Compound & Symmetry & Case & Theory & Remark & Defect formation enthalpy ΔH_f [eV] \\
\hline
Y8Ge3PS4 & R-3m & neutral Ge interstitial, 32-atom cell, from the pure elements & r²SCAN+SOC & - & 2.40 \\
monoclinic La₃Cu₃Al & P2₁/m, #11 & neutral vacancy on the La sublattice (15-fold site), relative to the pure elements, supercell of 28 atoms & OFR2 & doubtful: it includes the strain energy of another functional's geometry & 2.24 \\